First-principles data

Crystal; Method; Remark; Result
tungsten diffusion in the Ru lattice; rev-vdW-DF2; the same calculation in r2SCAN missed its lab check; Q_d, including any defect formation 5.26 eV
C diffusion along the Σ19 (331)[1-10] symmetric tilt grain boundary in fcc Cu; DFT (PBEsol); the same calculation in r2SCAN missed its lab check; "total activation energy for diffusion along [1-10] 0.41 eV; total activation energy for diffusion along [11-6] 1.59 eV; activation energy in the easiest direction minus the bulk value -0.79 eV; effective boundary activation energy with segregation, Q_gb + E_seg, minus the bulk activation energy (lowest-Q direction) -1.77 eV"
Ge diffusion along the Σ5 (310)[001] symmetric tilt grain boundary in fcc Rh; DFT (PBEsol); "the same calculation in r2SCAN missed its lab check; may depend on the cell's width"; "total activation energy for diffusion along [001] 2.05 eV; total activation energy for diffusion along [1-30] 1.85 eV; activation energy in the easiest direction minus the bulk value -1.60 eV; effective boundary activation energy with segregation, Q_gb + E_seg, minus the bulk activation energy (lowest-Q direction) -2.27 eV"